r2SCAN predicts that Sr on Hf's site in monoclinic HfO2 (P21/c) (remark: this charge state isn't settled) has a nearest-neighbour Sr–O distance, charge state +2 of 2.30 Å and a Δr(Sr) from the lattice site, q = +2 of 0.77 Å.